CaCuIn (P-62m) by PBEsol -> electronic DOS in a window of about ±0.2 eV centered on the Fermi energy 0.544 states/eV per atom
Pd7In (I4/mmm) by MACE-MPA-0 (machine-learned potential) -> compression modulus 140 GPa
Hf₂TaAu (P4/mmm), manganese-for-tantalum substitution, 1/8 substitution by r2SCAN (remark: doubtful: a missing or small moment may come from starting with too little spin, or none) -> ⟨d_NN⟩ (dopant site, 8-fold coordination) 2.802 Å, per-atom volume change ΔV/V_0 -1.399 %
B8 AlP, manganese-for-aluminum substitution, 1/18 substitution by mBEEF -> electronic DOS in a window of about ±0.4 eV centered on the Fermi energy 0.133 states/eV per atom, near-E_F spin polarization 42.92 %, net spin magnetic moment per cell 3.442 Bohr magnetons, maximum site-projected spin moment 3.586 Bohr magnetons
Sn₃Si₂CGe₄ (C2) by HSE06 (remark: doubtful: it includes the strain energy of another functional's geometry) -> alloy formation enthalpy from the I-4 parent compounds Si₅CGe₄ and Sn₅CGe₄ 13.86 meV/atom
AgHg2InSe3S (Cm) by PBEsol -> cell volume per atom 27.2 Å3/atom
SrInClBr₂(010) surface (P2₁/m), slab thickness = 11.8 Å by HSE06 -> E_vac − E_CBM 2.01 eV
MgAl2O4 spinel (Fd-3m), Cu substituting for Mg, 12.5% Cu by PBEsol (remark: doubtful: the cells may differ in a second way, such as a distortion that only some of them made, so their differences needn't come from the stated change) -> calculated maximum bandgap in the neighbourhood of the Fermi energy 3.784 eV, calculated ε(lowest unoccupied) − ε(highest occupied) 0.000 eV
PbMn₂Br₆ (C2/m) by LDA -> maximum site-projected spin moment 4.738 Bohr magnetons
HfGeO₄ (C2/c) by HSE06 -> calculated maximum bandgap in the neighbourhood of the Fermi energy 6.260 eV, calculated ε(lowest unoccupied) − ε(highest occupied) 6.260 eV
CrPS3Te, Zn substituting for Cr in a sheet, 1 in 6 by HSE06 -> E_vac − E_VBM 6.51 eV
MgZnCdS₂Se (Cc) by HSE06 -> optical absorption threshold at 10 per micron 4.402 eV, spectral reflectance at 589 nm 15.06 %, refractive index at a wavelength of 589 nm 2.268, imaginary part of the refractive index at 589 nm 0.000, refractive index at a wavelength of 193 nm 2.515, imaginary part of the refractive index at 193 nm 1.460
InAl2BN4 (P-42m), neutral Al vacancy, 64-atom cell by PBE0 -> calculated maximum bandgap in the neighbourhood of the Fermi energy 1.280 eV, calculated ε(lowest unoccupied) − ε(highest occupied) 1.031 eV, net spin magnetic moment per cell 3 Bohr magnetons, maximum site-projected spin moment 0.436 Bohr magnetons
Hf2GaC (P63/mmc), (11-20) surface, 4.9 Å film by r2SCAN -> specific surface energy 2.40 J/m²
PtIn₂, (101) film, ≈11 Å thick, In → Cd substitution at the outermost In sites by HSE06 -> electronic DOS in a window of about ±0.2 eV centered on the Fermi energy 0.409 states/eV per atom
Cs2Cd2OSe2 (C2/m), (010) surface, 10.8 Å film by HISS+SOC -> E_vac − E_VBM 5.20 eV
SnGeO₃ (P2₁/c), silicon-for-germanium substitution, 1/8 substitution by HSE06 -> calculated maximum bandgap in the neighbourhood of the Fermi energy 2.898 eV, calculated ε(lowest unoccupied) − ε(highest occupied) 2.898 eV
Zr₂Ta₃Ir (P6₃/mmc) by MACE-MPA-0 (machine-learned potential) (remark: without LO-TO splitting) -> highest phonon wavenumber at q = 0 (without LO–TO splitting) 126 1/cm
Mg₆RhPt (C2/m) by MS0 -> electronic DOS in a window of about ±0.4 eV centered on the Fermi energy 0.328 states/eV per atom
Pd2Te3 (R-3m), neutral Pd interstitial, 35-atom cell by HSE12s -> electronic DOS in a window of about ±0.4 eV centered on the Fermi energy 0.454 states/eV per atom
HfFe₂Ge (Fm-3m) by MACE-MPA-0 (machine-learned potential) -> ΔH_f -0.33 eV/atom
SrCaNI(11-20) surface (R-3m), slab thickness = 5.8 Å by PBEsol -> E_vac − E_CBM 2.49 eV
KTcO₃ (P2₁/m) by PBEsol -> ΔH_f -1.65 eV/atom
In₅AlAs₆ (C2), neutral indium monovacancy (site 1 of 5), 36-atom cell, μ_i = μ_i(pure element) by LDA (remark: doubtful: it includes the strain energy of another functional's geometry) -> formation enthalpy 3.60 eV